## Y2Ni2Sn, slab cut parallel to the (010) plane, ≈11 Å thick, Ni → Au substitution at the outermost Ni sites
r²SCAN results
work function Φ: 4.1 eV

## hexagonal Mg3Sc3Pd2Au(10-10) surface in P-62m, 6.2 Å thick layer
GGA-PBEsol results
work function Φ: 3.4 eV

## TaCu2Al in P4mm, (110) surface, 8.0 Å film
HISS results
work function Φ: 4.4 eV

## Bi2InSbTe6, slab cut parallel to the (010) plane, approximately 10 Å thick, indexed in the ordered unit cell, with V on the outermost Sb sites
HSE results
work function Φ: 4.3 eV

## rhombohedral Zr3O(10-10) surface in R-3c, 6.5 Å thick layer
r2SCAN+rVV10 results
work function Φ: 3.1 eV

## orthorhombic Pu(001) surface in Fddd, 10.5 Å thick layer
v2-sregTM results
work function Φ: 3.6 eV

## CrRh2, slab cut parallel to the (010) plane, ~14 Å slab cut parallel to {10-10} of the hexagonal parent structure, with Ir occupying the outermost Rh sites
BLYP results
work function Φ: 4.7 eV

## β-WB(100) surface in Cmcm, 6.3 Å thick layer
r²SCAN results
work function Φ: 4.8 eV

## orthorhombic Co2N(100) surface in Pnnm, 6.3 Å thick layer
GGA-PBEsol results
work function Φ: 4.6 eV

## tetragonal CoPdSi(100) surface in P4/nmm, 14.0 Å thick layer
r²SCAN results
work function Φ: 4.6 eV

## MoAlSb in I4mm, (100) surface, 5.2 Å film
r²SCAN results
work function Φ: 4.3 eV

## orthorhombic SrMg4Ga2(100) surface in Cmmm, 6.8 Å thick layer
HSE results
work function Φ: 3.5 eV